[r2SCAN+D3(BJ)+SOC] trigonal ZrPt2Se4Te2 in P3m1, v_{Zr}^{×} center, 36-atom host supercell, chemical potentials taken from the elemental phases (remark: doubtful: it includes the strain energy of another functional's geometry): formation energy E_f = 5.02 eV
[rev-vdW-DF2] RuCu3Zn4 in P4/mmm, Al substituting for Zn, 1 in 16 (remark: doubtful: it includes the strain energy of another functional's geometry): energy of substitution = -0.44 eV
[r2SCAN] tetragonal Ba4Mg5Y in P4/mmm, (110) surface, 8.7 Å thick layer: surface energy γ = 0.51 J/m^2
[r2SCAN] monoclinic In3Se4 in C2/m, (010) surface, 9.9 Å thick layer: mean NN distance = 2.630 Å, slab thickness between the outermost nuclei = 10.14 Å, shortest nearest-neighbor distance = 2.451 Å
[PET-MAD-S 1.6 (machine-learned potential)] monoclinic Pb3SnSe4 in C2/m, (010) surface, 6.4 Å thick layer: surface energy γ = 0.55 J/m^2
[AM05] rhombohedral MgCdSTe in R3m, (11-20) surface, 6.5 Å thick layer: ionization potential (IP) = 5.35 eV
[r2SCAN+rVV10] SrMg2Zn2 in I4/mmm: formation energy from the elements = -0.17 eV per atom
[PBEsol] tetragonal Cd4SSe2Te in I-42m, (100) surface, 12.2 Å thick layer (remark: doubtful: the cell's symmetry or starting geometry may have kept it from a lower structure): surface energy γ = 0.66 J/m^2